HSE06 hybrid DFT gives oxygen vacancy near the a-Al₂O₃/a-InGaZnO₄ interface (0.4 Å from interface 2 in a-Al₂O₃, coordinated by 2 Al and 2 In) (remark: one site in one model) a net spin moment (charge state +2) of 0.00 μB and a shortest distance across the vacancy, Al-Al (charge state +2) of 2.81 Å.

r²SCAN+rVV10 predicts that the reaction Si-H + HF → Si-F + H2 of one molecule with one Si-H bond in amorphous Si₄₄N₆₂H₂₆ (a model of SiN:H at 20 at.% H concentration) (at one 1.49 Å bond picked as typical, with the attacked Si bonded to 1 H and 3 N, and the leaving H to 1 Si, with the molecule beside it, before it reacts) (remark: the glass is a bond-switching model) has a distance from the attacked Si to the leaving H of 1.49 Å, a distance from the attacked Si to the molecule's F of 4.15 Å, a distance from the molecule's F to the transferred H of 0.98 Å and a distance from the leaving H to the transferred H of 4.70 Å.